DFT results

Within transition-state theory on ωB97M-V//r2SCAN+rVV10, the reaction Mo(CO)6 → Mo(CO)5* + CO on 2×1-reconstructed Si(100) with both atoms of each dimer terminated by one H apiece (10 Pa gas pressure, 1.18 nm² cell) (remark: not checked against measurements) is found to have an Arrhenius activation energy of the gaseous product's desorption step, 250 °C of 0.15 eV and a log10 of the desorption rate constant of the gaseous product in s⁻¹ at 250 °C of 12.5.
Within transition-state theory on HSE06-D3(BJ)//r2SCAN+rVV10, the reaction O-H* + WF6 → O-WF5* + HF on amorphous HfO₂ surface bearing 6.7 OH groups per nm² (10 Pa gas pressure, 1.19 nm² cell) (remark: not checked against measurements; one patch of a glass that a learned potential made) is found to have an Arrhenius activation energy of the gaseous product's desorption step, 250 °C of 0.60 eV and a log10 of the desorption rate constant of the gaseous product in s⁻¹ at 250 °C of 10.3.
Within transition-state theory on optB88-vdW//r2SCAN+rVV10, the reaction [C2H5O]* + HfCp(NMe2)3 → NMe2* + [C2H5O]Hf(C5H5)(NMe2)2 (HfCp(NMe2)3 = (cyclopentadienyl)tris(dimethylamido)hafnium) at a full inhibitor layer of ethanol (bound by EtOH → C2H5O* + ½ H2; 4.7 per nm²), less one molecule per cell, on Cu (111), bare (10 Pa gas pressure, 1.48 nm² cell) (remark: not checked against measurements; with estimated vibrations) is found to have an Arrhenius activation energy of the gaseous product's desorption step, 250 °C of 1.10 eV and a log10 of the desorption rate constant of the gaseous product in s⁻¹ at 250 °C of 8.0.
Within transition-state theory on r2SCAN+rVV10, the reaction [C3H4F3S]* + MoO2Cl2 → Cl* + [C3H4F3S]MoO2Cl at a full inhibitor layer of CF3C2H4SH (bound by CF3C2H4SH + NH2* → C3H4SF3* + NH3; 3.4 per nm²) on amorphous Si3N4 with 4.3 NH2 and 4.3 NH per nm² (1.16 nm² cell, gas at 10 Pa) (remark: not checked against measurements; its edge-sharing tetrahedra may be unusually reactive; one patch of a glass that a learned potential made; the slab has a lower form; with estimated vibrations) is found to have an Arrhenius activation energy of the gaseous product's desorption step, 400 °C of 0.84 eV, a log10 A (s⁻¹) for desorption of the gaseous product at 400 °C of 19.2 and a log10 of the desorption rate constant of the gaseous product in s⁻¹ at 400 °C of 12.8.
The reaction O-H* + HfCl4 → O-HfCl3* + HCl at a full inhibitor layer of butanethiol (bound by BuSH + OH* → C4H9S* + H2O; 2.7 per nm²) on amorphous TiO2 with 4.1 OH per nm² (1.46 nm² cell, gas at 10 Pa) was studied in transition-state theory on rev-vdW-DF2//r2SCAN+rVV10 (remark: not checked against measurements; one patch of a glass that a learned potential made; with estimated vibrations), where its Arrhenius activation energy of the gaseous product's desorption step, 250 °C equals 0.46 eV and its log10 of the desorption rate constant of the gaseous product in s⁻¹ at 250 °C equals 11.4.
Within transition-state theory on HSE06-D3(BJ)//r2SCAN+rVV10, the reaction [C4H10O3P]* + Mo(CO)6 → [C4H10O3P]Mo(CO)5* + CO at a full inhibitor layer of butylphosphonic acid (bound by BuPO3H2 + OH* → PC4H10O3* + H2O; 3.4 per nm²), less one molecule per cell, on amorphous SiO₂ surface bearing 4.1 OH groups per nm² (10 Pa gas pressure, 1.45 nm² cell) (remark: not checked against measurements; one patch of a glass that a learned potential made; the separated products may be too high; the slab has a lower form; with estimated vibrations) is found to have an Arrhenius activation energy of the gaseous product's desorption step, 250 °C of 0.10 eV and a log10 of the desorption rate constant of the gaseous product in s⁻¹ at 250 °C of 12.5.
The reaction [C4H3S]* + Ru(tmm)(CO)3 → [C4H3S]Ru(tmm)(CO)2* + CO (Ru(tmm)(CO)3 = tricarbonyl(trimethylenemethane)ruthenium) at a full inhibitor layer of thiophene (bound by thiophene → C4H3S* + ½ H2; 3.9 per nm²), less one molecule per cell, on bare TiN(100) (1.78 nm² cell, gas at 10 Pa) was studied in transition-state theory on rev-vdW-DF2//r2SCAN+rVV10 (remark: not checked against measurements; other bonds change too; with estimated vibrations), where its Arrhenius activation energy of the gaseous product's desorption step, 250 °C equals 0.34 eV and its log10 of the desorption rate constant of the gaseous product in s⁻¹ at 250 °C equals 10.7.
The reaction O-H* + HfCp2Me2 → O-Hf(C5H5)2Me* + CH4 (HfCp2Me2 = bis(cyclopentadienyl)dimethylhafnium) on amorphous WO3 with 4.1 OH per nm² (a model of tungsten's native oxide) (1.46 nm² cell, gas at 10 Pa) was studied in transition-state theory on r2SCAN+rVV10 (remark: not checked against measurements; one patch of a glass that a learned potential made), where its Arrhenius activation energy of the gaseous product's desorption step, 250 °C equals 0.13 eV, its log10 A (s⁻¹) for desorption of the gaseous product at 250 °C equals 12.7 and its log10 of the desorption rate constant of the gaseous product in s⁻¹ at 250 °C equals 11.5.